{"formula": "LaZr₂CoIr", "sg": "Cmcm, no. 63", "xc": "MACE-MPA-0 (machine-learned potential)", "formation energy per atom [eV atom⁻¹]": -0.45}
{"formula": "SnPbGe2Si8", "sg": "P1", "xc": "DFT-LDA", "remark": "doubtful: it includes the strain energy of another functional's geometry", "formation energy per atom [eV atom⁻¹]": 0.11}
{"formula": "ZrVS4", "sg": "Cm", "xc": "rVV10", "formation energy per atom [eV atom⁻¹]": -1.18}
{"formula": "Hf₆TeSe₃", "sg": "Amm2, no. 38", "xc": "r2SCAN+rVV10", "remark": "doubtful: it includes the strain energy of another functional's geometry", "formation energy per atom [eV atom⁻¹]": -0.98}
{"formula": "Li2PdH4", "sg": "I4/mmm", "xc": "DFT (r2SCAN)", "formation energy per atom [eV atom⁻¹]": -0.36}
{"formula": "HfPt5Al", "sg": "P4/mmm", "xc": "SevenNet-0 (machine-learned potential)", "formation energy per atom [eV atom⁻¹]": -0.94}
{"formula": "Nb₄C₃N", "sg": "P4/mmm, no. 123", "xc": "rSCAN", "remark": "doubtful: it includes the strain energy of another functional's geometry", "formation energy per atom [eV atom⁻¹]": -0.83}
{"formula": "Rb₅H₄Cl", "sg": "Immm, no. 71", "xc": "DFT (r2SCAN)", "formation energy per atom [eV atom⁻¹]": -0.64}
{"formula": "YPd₂Al", "sg": "R3̄m, no. 166", "xc": "MS-B86bl", "remark": "doubtful: it includes the strain energy of another functional's geometry", "formation energy per atom [eV atom⁻¹]": -0.95}
{"formula": "Cd₅SeTe₄", "sg": "Imm2, no. 44", "xc": "PBEsol+D3(BJ)", "formation energy per atom [eV atom⁻¹]": -0.27}
{"formula": "Pd₄Te₇Se", "sg": "P3m1, no. 156", "xc": "DFT (r2SCAN)", "formation energy per atom [eV atom⁻¹]": -0.33}
{"formula": "CdHg₂ZnTe₃S", "sg": "Pm, no. 6", "xc": "MACE-MPA-0 (machine-learned potential)", "formation energy per atom [eV atom⁻¹]": -0.32}
{"formula": "SnBiF₅", "sg": "C2/c, no. 15", "xc": "DFT (PBEsol)", "formation energy per atom [eV atom⁻¹]": -2.29}
{"formula": "K₃SH", "sg": "Pm3̄m, no. 221", "xc": "DFT (r2SCAN)", "formation energy per atom [eV atom⁻¹]": -0.80}
{"formula": "In₄GaAs₄Sb", "sg": "R3m, no. 160", "xc": "DFT-LDA", "formation energy per atom [eV atom⁻¹]": -0.16}
{"formula": "BAl4As4Sb", "sg": "Imm2", "xc": "DFT-LDA", "remark": "doubtful: it includes the strain energy of another functional's geometry", "formation energy per atom [eV atom⁻¹]": -0.17}